DFT results

Formula & Space group & System & Functional & ρλ along the c-axis [10⁻¹⁶ Ω m²] \\
\hline
tetragonal IrLaGe3 & I4mm, tetragonal & in the unit cell of LaFeGe3 & PBEsol & 16.37 \\
AuPdSnBi & P3m1 & - & PBEsol & 14.39 \\